Crystal; Symmetry; Case; Method; Remark; Result
BN; F-43m; interstitial B, net spin 0 μB at charge +1 and 1 μB at charge 0, in a metastable form at charge 0; HISS; -; "mass-weighted structural difference ΔQ = (Σ m_i ΔR_i²)^½ between charge states +1 and 0 0.85 amu^½ Å; ΔR_max between charge states +1 and 0 0.19 angstrom"
H-terminated Ge(110) (one H per surface Ge atom); -; etch step (*Ge)(*GeH)2Ge• + CF4(g) → (*Ge)(*GeH)2GeF + CF3(g) (the dangling bond taking F from CF4), 1.36 nm² slab model; transition-state theory on r2SCAN+rVV10; "this method missed its lab check on barriers; semilocal DFT tends to lower or remove radicals' barriers"; "log10(r/s⁻¹) for barrier crossing per vacant site from the gas at 1 Torr and 25 °C -19.1; log10(r/s⁻¹) for barrier crossing per vacant site from the gas at 1 Torr and 250 °C -9.3; log10(r/s⁻¹) for barrier crossing per vacant site from the gas at 1 Torr and 600 °C -3.9; log₁₀ of the surface reaction rate constant k (s⁻¹) from the adsorbed state at 25 °C -10.9"
unsupported (101) nanosheet comprising 6 cationic layers of t-Hf0.5Zr0.5O2 (P42/nmc); -; indexed on a 3.6 × 3.6 × 5.2 Å cell, Hf and Zr in alternate planes, bare, doped with 1 Ce for Hf per 45 Å² cell, dopants in the outermost cation layer; PBEsol on r2SCAN+rVV10 geometries; not checked against measurements; "energy of solution per Ce ion, fluorite CeO2 taken up, monoclinic HfO2 given off -0.794 eV per Ce; doping-induced shift of the dopant-side vacuum level relative to the far-side vacuum level -0.35 eV"
Si0.5Ge0.5(100)-(2×1), with one F on each dimer atom; -; "etch step (*Si)SiF3 + *Ge-F → *Si-*Ge + SiF4(g), where the two that stay were already bonded before the step (SiF4 leaving, with a neighbour's F; once the site has reacted with 2 F2), at the Si that starts bonded to F at 1.56, F at 1.58, F at 1.60 and Si at 2.33 Å, whose 2.33 Å bond breaks, 1.22 nm² cell"; RPBE//r2SCAN+rVV10; "r2SCAN+rVV10 missed its lab check on barriers; may include the relief of strain in an etched pit; one random arrangement of the alloy"; reverse activation energy relative to the adsorbed products 1.21 eV
reaction TiCp2* → Ti(cyclo[CCHCHCHCH])(Cp)* + H* on Si-terminated C49-TiSi2(021) (axes a < c < b); -; -; rev-vdW-DF2; "this method missed its lab check; the surface itself rearranges"; activation energy (E_a) relative to the adsorbed reactant state 0.25 eV
unmodified RuO2 (110) surface; -; ordered monolayer of the thiol C4H10S (R-SH → RS* + H*, R = butyl, H* on a surface anion), packing density 5.1 molecules/nm², 2 per supercell; rev-vdW-DF2; "this kind of calculation missed its lab check; r2SCAN+rVV10's magnetism here may be an artefact; without spin, though the layer may be magnetic"; monolayer thickness (top atom of the uncoated surface to top atom of the molecules, excluding H) 6.1 angstrom
diffusion of the pair of substitutional Cl and a vacancy on Si sites along the coincidence interface of Si-terminated NiSi2(111) with Ti-terminated TiN(111); -; 7:12 supercell match, relative rotation 10.9°, with the strain (-2.8% and -2.8%) applied to TiN; r2SCAN meta-GGA; "this method missed its lab check; an idealized interface"; "[-101] migration barrier 2.70 eV; [1-21] migration barrier 2.70 eV; migration barrier along the easiest direction, referenced to bulk 0.90 eV; migration barrier in the easiest direction minus the bulk's, plus the segregation energy 0.04 eV"
a-Ta2O5 (4.7 OH/nm²); -; "reaction O-TaCl4* + H2O → O-TaCl3(OH)* + HCl (co-reactant's ligand exchange; following O-H* + TaCl5 → O-TaCl4* + HCl; the grafted Ta is bonded to one O of the surface; one surface proton has also moved), lateral cell size 1.27 nm²"; transition-state theory on HSE06-D3(BJ)//r2SCAN+rVV10; "r2SCAN+rVV10 missed its lab check on barriers; one patch of a glass that a learned potential made; the barrier may be largely the molecule's release from another site; the products lie above the transition state; the reference surface relaxed to a lower form"; log10 k for the surface reaction of the adsorbed reactant (k in s⁻¹, 400 °C) 5.3
amorphous 10:1:1 indium-gallium-zinc oxide; -; "O atom (bonded to 3 In; 3.84 Å from the defect) at an O vacancy holding one H (charge -1; as H on metal; the missing O was bonded to 3 In; nearest metals In at 1.8 Å, In at 2.2 Å, In at 2.2 Å, In at 2.9 Å and In at 3.6 Å)"; r2SCAN meta-GGA; "not checked against measurements; a learned potential made the glass; it may ionize in a larger cell; metals trap two of the electrons, and in HSE06 such forms are almost never as stable as charge +1; without the cell's charged background, about 0.2 eV higher per unit of positive charge; with the core hole its sign may differ"; "initial-state O 1s core-level binding energy shift relative to the O average in the defect-free film -0.29 eV; initial-state oxygen 1s core-electron binding energy minus that of the same atom without the defect -0.26 eV"
clean w-ZnO(10-10); -; etch step F2(g) → 2 F (each on 2 Zn) (F2 breaking its F-F bond), 1.34 nm² slab model; rev-vdW-DF2//r2SCAN+rVV10; not checked against measurements; relative energy of the product (separated reactants = 0) -3.84 eV
monoclinic HfO2; P21/c; Zr on Hf's site next to interstitial N, charge +1, atom: Zr with 7 O at 2.12 to 2.23 Å and 1 N at 2.16 Å, part of the defect; r2SCAN meta-GGA; -; QTAIM atomic charge of Zr in the ground state 2.58 e
Mg_6 cluster on monolayer MoTe2; -; unreacted on the surface; DFT (PBEsol); the same calculation in r2SCAN+rVV10 missed its lab check; energy of the heaped or upright form relative to the flat-lying form 0.09 eV